According to PBEsol+DMFT, C15 NbCo2 (Fd-3m) has a largest lasting moment of a d shell in the paramagnet of 0.257 μB, a largest instantaneous moment of a d shell of 1.755 μB and a mass enhancement of the quasiparticles of 1.399.